{"formula": "CuF3", "sg": "R-3c", "case": "+1.2% biaxial strain in the (10-10) plane", "xc": "DFT (r2SCAN)", "strain energy per atom [meV atom⁻¹]": 0.972, "mean in-plane stress σ_∥ (positive = tensile) [GPa]": 1.213}
{"formula": "ZnAl2Se4", "sg": "P-42m", "case": "+0.75% uniaxial strain along [110]", "xc": "hybrid DFT (HSE06)", "remark": "doubtful: the differences between the cells may be largely numerical noise or rounding", "strain energy per atom [meV atom⁻¹]": 0.420}